1. cubic LuRb2IO6 (space group #225): DD-r2SCANH with spin-orbit coupling excess of the least direct gap over the band gap by DD-r2SCANH 0.00 eV
2. rock-salt RbCl (space group #225): DD-r2SCANH with spin-orbit coupling excess of the least direct gap over the band gap by DD-r2SCANH 0.00 eV
3. Th2NbVN6 (space group R3): DD-r2SCANH with spin-orbit coupling excess of the least direct gap over the band gap by DD-r2SCANH 0.04 eV
4. triclinic PbNa4O4 (space group #2): DD-r2SCANH with spin-orbit coupling excess of the least direct gap over the band gap by DD-r2SCANH 0.00 eV
5. tetragonal Bi2LuO4Br (space group #123): DD-r2SCANH with spin-orbit coupling excess of the least direct gap over the band gap by DD-r2SCANH 0.41 eV
6. tetragonal V2ThSrO8 (space group #119): DD-r2SCANH with spin-orbit coupling excess of the least direct gap over the band gap by DD-r2SCANH 0.00 eV
7. PtS (space group P42/mmc): DD-r2SCANH with spin-orbit coupling excess of the least direct gap over the band gap by DD-r2SCANH 0.08 eV
8. La2SeS2 (space group Pnma): DD-r2SCANH with spin-orbit coupling excess of the least direct gap over the band gap by DD-r2SCANH 0.00 eV
9. rhombohedral Cs2MgC2O6 (space group #166): DD-r2SCANH with spin-orbit coupling excess of the least direct gap over the band gap by DD-r2SCANH 0.00 eV
10. Ba2AgReO6 (space group R-3): DD-r2SCANH with spin-orbit coupling excess of the least direct gap over the band gap by DD-r2SCANH 0.00 eV
11. cubic VK3O4 (space group #198): DD-r2SCANH excess of the least direct gap over the band gap by DD-r2SCANH 0.00 eV
12. orthorhombic Y2NCl3 (space group #72): DD-r2SCANH with spin-orbit coupling excess of the least direct gap over the band gap by DD-r2SCANH 0.04 eV
13. monoclinic CuPS4 (space group #15): DD-r2SCANH with spin-orbit coupling excess of the least direct gap over the band gap by DD-r2SCANH 0.08 eV
14. trigonal NiSr2H4 (space group #164): DD-r2SCANH with spin-orbit coupling excess of the least direct gap over the band gap by DD-r2SCANH 0.00 eV
15. monoclinic La2SiO4CN2 (space group #14): DD-r2SCANH with spin-orbit coupling excess of the least direct gap over the band gap by DD-r2SCANH 0.13 eV
16. Y(CO3)(OH)·H2O (space group P21): DD-r2SCANH with spin-orbit coupling excess of the least direct gap over the band gap by DD-r2SCANH 0.00 eV
17. Na4LiF5 (space group Immm): DD-r2SCANH excess of the least direct gap over the band gap by DD-r2SCANH 0.00 eV
18. orthorhombic Ba2SiO4 (space group #62): DD-r2SCANH with spin-orbit coupling excess of the least direct gap over the band gap by DD-r2SCANH 0.00 eV
19. monoclinic Ag6Si2O7 (space group #13): DD-r2SCANH with spin-orbit coupling excess of the least direct gap over the band gap by DD-r2SCANH 0.31 eV
20. monoclinic CsNiSe2H (space group #11): DD-r2SCANH with spin-orbit coupling excess of the least direct gap over the band gap by DD-r2SCANH 0.00 eV
21. orthorhombic AuBaTeF (space group #67): DD-r2SCANH with spin-orbit coupling excess of the least direct gap over the band gap by DD-r2SCANH 0.01 eV
22. trigonal ThOF2 (space group #165): DD-r2SCANH with spin-orbit coupling excess of the least direct gap over the band gap by DD-r2SCANH 0.00 eV
23. orthorhombic MgSeO4 (space group #63): DD-r2SCANH with spin-orbit coupling excess of the least direct gap over the band gap by DD-r2SCANH 0.08 eV
24. sulvanite NbCu3S4 (space group #215): DD-r2SCANH with spin-orbit coupling excess of the least direct gap over the band gap by DD-r2SCANH 0.51 eV
25. tetragonal ordered Rb0.5K1.5O (space group #115): DD-r2SCANH with spin-orbit coupling excess of the least direct gap over the band gap by DD-r2SCANH 0.08 eV
26. SiF4 (space group I-43m): DD-r2SCANH excess of the least direct gap over the band gap by DD-r2SCANH 0.70 eV
27. rhombohedral LiSiBO4 (space group #146): DD-r2SCANH excess of the least direct gap over the band gap by DD-r2SCANH 0.14 eV
28. anti-Ruddlesden–Popper Ba4As2O (space group I4/mmm): DD-r2SCANH with spin-orbit coupling excess of the least direct gap over the band gap by DD-r2SCANH 0.00 eV
29. rhombohedral Ta2PbCs2O7 (space group #166): DD-r2SCANH with spin-orbit coupling excess of the least direct gap over the band gap by DD-r2SCANH 0.32 eV
30. K2S (space group Fm-3m): DD-r2SCANH excess of the least direct gap over the band gap by DD-r2SCANH 0.20 eV
31. KBiS2 (space group R-3m): DD-r2SCANH with spin-orbit coupling excess of the least direct gap over the band gap by DD-r2SCANH 0.29 eV
32. tetragonal AlKSe2 (space group #140): DD-r2SCANH with spin-orbit coupling excess of the least direct gap over the band gap by DD-r2SCANH 0.00 eV